ScCuMnGe2 [I-4m2], on the lattice of YCuMnGe2 | HSE06 hybrid DFT | theoretical electronic band gap 0.0 eV